Calculated properties

(111) face of TiN with a full O adlayer, one-third H-capped, occupying the positions of the missing next N layer, F atom (in HF, which has no bond to the surface; bonded to H; donating an H bond to O) of reacted hexafluorobutadiene (split into C4HF5 (with H from the slab, with no bond to the surface) and HF (with H from the slab, with no bond to the surface)), coverage 1.08 × 10¹⁴ cm⁻² by RPBE ΔSCF on r2SCAN+rVV10 geometries (remark: not checked against measurements; an idealized termination; other products may be lower) => core-level F 1s binding-energy shift (relative to F bonded to C in gaseous C4F6, 1.35 Å from its heavy neighbour, after adding the adsorbate-free surface's work function) -4.77 eV
monoclinic zirconium oxide (#14), pair made of a Cl dopant on an O site and a F interstitial defect (Cl_O–F_i), charge 0, on the O site with 3 Zr at 2.05 to 2.16 Å, atom: F with 3 Zr at 2.19 to 2.51 Å, 6 O at 2.30 to 2.80 Å and 1 Cl at 2.54 Å, part of the defect by HSE06 ΔSCF on r2SCAN geometries (remark: such values missed their lab check, which had only other elements) => core-level F 1s binding-energy shift (relative to F on O's site at charge +1) -1.85 eV
bare m-HfO2(-111) surface, F atom (in C5HF6O2; bonded to C; F-C 1.33 Å; one of 2 alike) of reacted hexafluoroacetylacetone (enol) (split into C5HF6O2 (on Hf) and H (on O)), coverage 0.76 × 10¹⁴ cm⁻² by r2SCAN ΔSCF on r2SCAN+rVV10 geometries (remark: not checked against measurements; other products may be lower) => core-level F 1s binding-energy shift (relative to F bonded to C in gaseous Hhfac, 1.34 Å from its heavy neighbour) -0.47 eV, initial-state part of the F 1s shift (relative to F bonded to C in gaseous Hhfac, 1.34 Å from its heavy neighbour) 0.64 eV, final-state (screening) part of the F 1s shift (relative to F bonded to C in gaseous Hhfac, 1.34 Å from its heavy neighbour) -1.11 eV
adsorbate-free Ru(0001), F atom (bonded to 3 Ru of the surface; one of 2 alike) of reacted NF3 (split into N (on Ru) and 3 × F (on Ru)), coverage 0.99 × 10¹⁴ cm⁻² by PBEsol ΔSCF on r2SCAN+rVV10 geometries (remark: not checked against measurements; other products may be lower) => core-level F 1s binding-energy shift (relative to F bonded to N in gaseous NF3, after adding the adsorbate-free surface's work function) -6.32 eV
Ir(111) surface with a 1/4 ML (2×2) oxygen overlayer in fcc hollow sites, F atom (bonded to C; one of 6 alike) of intact adsorbed hexafluoroacetylacetone (enol), coverage 0.98 × 10¹⁴ cm⁻² by PBEsol ΔSCF on r2SCAN+rVV10 geometries (remark: not checked against measurements; a bond of the surface opens) => core-level F 1s binding-energy shift (relative to F bonded to C in gaseous Hhfac, 1.34 Å from its heavy neighbour, after adding the adsorbate-free surface's work function) -1.85 eV
bare CoSi2(111), ending in a Si-Co-Si trilayer, F atom (bonded to C; one of 3 alike) of intact adsorbed CF3, coverage 0.91 per nm² by RPBE ΔSCF on r2SCAN+rVV10 geometries (remark: not checked against measurements; at best metastable, as a reacted form is lower) => core-level F 1s binding-energy shift (relative to F bonded to H in gaseous HF, after adding the adsorbate-free surface's work function) -2.97 eV
adsorbate-free Rh(111), F atom (in F3S; bonded to S; one of 3 alike) of reacted SF6 (split into F3S (on Rh) and 3 × F (on Rh)), coverage 1.01 × 10¹⁴ cm⁻² by RPBE ΔSCF on r2SCAN+rVV10 geometries (remark: not checked against measurements; other products may be lower) => core-level F 1s binding-energy shift (relative to F bonded to S in gaseous SF6, after adding the adsorbate-free surface's work function) -3.80 eV
Cl-terminated Si(100)-(2×1) (one Cl per dimer atom), F atom (bonded to Si of the surface; one of 3 alike) of reacted ClF3 (split into Cl (on Si) and 3 × F (on Si)), coverage 0.85 × 10¹⁴ cm⁻² by HSE06 ΔSCF on r2SCAN+rVV10 geometries (remark: not checked against measurements; other products may be lower) => core-level F 1s binding-energy shift (relative to F bonded to Cl in gaseous ClF3, the mean over its unlike such atoms) -1.40 eV
clean (110) surface of RuAl, F atom (bonded to C; one of 6 alike) of intact adsorbed hexafluoroacetylacetone (enol), coverage 1.00 × 10¹⁴ cm⁻² by RPBE ΔSCF on r2SCAN+rVV10 geometries (remark: not checked against measurements) => core-level F 1s binding-energy shift (relative to F bonded to C in gaseous Hhfac, 1.32 Å from its heavy neighbour, after adding the adsorbate-free surface's work function) -2.21 eV
amorphous Al2O3 with 7.2 OH per nm², F atom (in F2S; bonded to S; one of 2 alike) of reacted SF4 (split into F2OS (with O from the slab, with no bond to the surface), HF (with H from the slab, with no bond to the surface) and F (on Al)), coverage 0.90 per nm² by HSE06 ΔSCF on r2SCAN+rVV10 geometries (remark: not checked against measurements; one small patch, and a learned potential made the glass; the surface is metastable, as it has a lower form; other products may be lower) => core-level F 1s binding-energy shift (relative to F bonded to S in gaseous SF4, the mean over its unlike such atoms) -1.82 eV
dried amorphous SiO2, with strained, exposed Si and 1.4 free OH per nm², F atom (in FXe; bonded to Xe; accepting an H bond from O) of reacted XeF2 (split into FXe (on O) and F (on Si)), coverage 0.69 per nm² by PBEsol ΔSCF on r2SCAN+rVV10 geometries (remark: not checked against measurements; one small patch, and a learned potential made the glass; the surface is metastable, as it has a lower form; other products may be lower) => core-level F 1s binding-energy shift (relative to F bonded to Xe in gaseous XeF2) -1.13 eV
clean C54-TiSi2(001), F atom (bonded to Ti of the surface; one of 3 alike) of reacted SF6 (split into F3S (on Si) and 3 × F (on Ti)), coverage 0.64 × 10¹⁴ cm⁻² by PBEsol ΔSCF on r2SCAN+rVV10 geometries (remark: not checked against measurements; the thin slab distorts; the surface is metastable, as it has a lower form; other products may be lower) => core-level F 1s binding-energy shift (relative to F bonded to S in gaseous SF6, after adding the adsorbate-free surface's work function) -7.06 eV
bare a-InGaZnO4, F atom (bonded to W; one of 4 alike) of intact adsorbed WF6, coverage 0.86 × 10¹⁴ cm⁻² by r2SCAN ΔSCF on r2SCAN+rVV10 geometries (remark: not checked against measurements; one small patch, and a learned potential made the glass; partly dissociated, with a bond stretched by over 18%; a bond of the surface opens; less sure, as electrons probably drifted into a level that the hole pulls down) => core-level F 1s binding-energy shift (relative to F bonded to W in gaseous WF6) -1.97 eV, final-state (screening) part of the F 1s shift (relative to F bonded to W in gaseous WF6) -1.23 eV
clean (101)-oriented anatase-type TiO2 surface, F atom (bonded to 2 Ti of the surface) of reacted F2 (split into 2 × F (on Ti)), coverage 0.86 × 10¹⁴ cm⁻² by HSE06 ΔSCF on r2SCAN+rVV10 geometries (remark: not checked against measurements; other products may be lower) => core-level F 1s binding-energy shift (relative to F bonded to F in gaseous F2) -6.45 eV
adsorbate-free Co(0001), F atom (in F4S; bonded to S; F-S 1.55 Å; one of 2 alike) of reacted SF6 (split into F4S (on Co) and 2 × F (on Co)), coverage 1.19 × 10¹⁴ cm⁻² by PBEsol ΔSCF on r2SCAN+rVV10 geometries (remark: not checked against measurements; other products may be lower; a charge-transfer final state, so the main line may lie higher) => core-level F 1s binding-energy shift (relative to F bonded to S in gaseous SF6, after adding the adsorbate-free surface's work function) -2.48 eV
bare NiAl(110), F atom (bonded to Si, and to Al of the surface) of intact adsorbed SiMe3F, coverage 1.08 per nm² by r2SCAN ΔSCF on r2SCAN+rVV10 geometries (remark: not checked against measurements; the hole is probably overscreened in this small cell) => core-level F 1s binding-energy shift (relative to F bonded to Si in gaseous SiMe3F, after adding the adsorbate-free surface's work function) -0.10 eV, final-state (screening) part of the F 1s shift (relative to F bonded to Si in gaseous SiMe3F, after adding the adsorbate-free surface's work function) -2.55 eV
Mo(110), with half a layer of O in threefold hollows (2×1), F atom (bonded to H, and to Mo of the surface; donating an H bond to O) of intact adsorbed HF, coverage 0.89 per nm² by r2SCAN ΔSCF on r2SCAN+rVV10 geometries (remark: not checked against measurements; at best metastable, as a reacted form is lower) => core-level F 1s binding-energy shift (relative to F bonded to H in gaseous HF, after adding the adsorbate-free surface's work function) -3.13 eV, initial-state part of the F 1s shift (relative to F bonded to H in gaseous HF, after adding the adsorbate-free surface's work function) 0.98 eV, final-state (screening) part of the F 1s shift (relative to F bonded to H in gaseous HF, after adding the adsorbate-free surface's work function) -4.11 eV
cubic yttrium(III) oxide (#206), pair made of a F dopant on an O site and a H interstitial defect (F_O–H_i), charge 0, atom: F with 4 Y at 2.34 to 2.55 Å and 4 O at 2.87 to 2.93 Å, part of the defect by PBEsol ΔSCF on r2SCAN geometries (remark: such values missed their lab check, which had only other elements) => core-level F 1s binding-energy shift (relative to F on O's site at charge +1) -0.49 eV
β-Si3N4(0001) surface with 6.0 NH2 and 6.0 NH groups per nm², F atom (in F5Mo; bonded to Mo; F-Mo 1.90 Å; one of 4 alike) of the adsorbed product of the step N-H* + MoF6 → N-MoF5* + HF, coverage 0.67 × 10¹⁴ cm⁻² by PBEsol ΔSCF on r2SCAN+rVV10 geometries (remark: not checked against measurements; the product may have lower forms) => core-level F 1s binding-energy shift (relative to F bonded to Mo in gaseous MoF6) -5.19 eV